First-principles data

When Al0.5625Ga0.4375N/In0.1875Al0.8125N on GaN(10−10) is calculated with HSE06 with spin–orbit coupling (remark: this method failed a lab check: barrier for holes), the VBO (Al0.5625Ga0.4375N relative to In0.1875Al0.8125N) is 0.045 eV.
We ran HSE06 with spin–orbit coupling on Al0.75Ga0.25N/In0.3125Al0.4375Ga0.25N on GaN(0001) (remark: this method failed a lab check: barrier for holes) and found that its VBO (Al0.75Ga0.25N relative to In0.3125Al0.4375Ga0.25N) is -0.421 eV.
We ran HSE06 with spin–orbit coupling on the In0.125Al0.375Ga0.5N/GaN heterojunction, (0001) orientation, at the in-plane lattice constant of GaN (remark: this method failed a lab check: barrier for holes) and found that its VBO (In0.125Al0.375Ga0.5N relative to GaN) is -0.163 eV.
When the LaScO3/La0.5Y0.5Al0.5Lu0.5O3 heterojunction, (001) orientation, at the in-plane lattice constant of La0.5Y0.5Al0.5Lu0.5O3 is calculated with a dielectric-dependent hybrid with spin–orbit coupling, the VBO (LaScO3 relative to La0.5Y0.5Al0.5Lu0.5O3) is 0.072 eV.
We ran HSE06 with spin–orbit coupling on the In0.3125Al0.6875N/Al0.375Ga0.625N heterojunction, (0001) orientation, at the in-plane lattice constant of GaN (remark: this method failed a lab check: barrier for holes) and found that its VBO (In0.3125Al0.6875N relative to Al0.375Ga0.625N) is 0.061 eV.
When In0.8125Ga0.1875As0.4375Sb0.5625/AlSb on GaSb(110) is calculated with HSE06 with spin–orbit coupling, the VBO (In0.8125Ga0.1875As0.4375Sb0.5625 relative to AlSb) is 0.302 eV and the calculated band gap of In0.8125Ga0.1875As0.4375Sb0.5625 is 0.171 eV.
When the Al0.9375Ga0.0625N/In0.1875Al0.8125N heterojunction, (0001) orientation, at the in-plane lattice constant of GaN is calculated with HSE06 with spin–orbit coupling (remark: this method failed a lab check: barrier for holes), the VBO (Al0.9375Ga0.0625N relative to In0.1875Al0.8125N) is -0.053 eV.
We ran HSE06 with spin–orbit coupling on the GaN/In0.3125Al0.4375Ga0.25N heterojunction, (0001) orientation, at the in-plane lattice constant of ZnO (remark: this method failed a lab check: barrier for holes) and found that its VBO (GaN relative to In0.3125Al0.4375Ga0.25N) is 0.097 eV.
When the YGa0.75Lu0.25O3/La0.5Y0.5ScO3 heterojunction, (001) orientation, at the in-plane lattice constant of SrTiO3 is calculated with a dielectric-dependent hybrid with spin–orbit coupling, the VBO (YGa0.75Lu0.25O3 relative to La0.5Y0.5ScO3) is -0.152 eV.
When Al0.1875Ga0.8125N/In0.25Al0.75N on GaN(0001) is calculated with HSE06 with spin–orbit coupling (remark: this method failed a lab check: barrier for holes), the VBO (Al0.1875Ga0.8125N relative to In0.25Al0.75N) is 0.165 eV.
When GaN/In0.125Al0.6875Ga0.1875N on GaN(10−10) is calculated with HSE06 with spin–orbit coupling (remark: this method failed a lab check: barrier for holes), the VBO (GaN relative to In0.125Al0.6875Ga0.1875N) is 0.324 eV.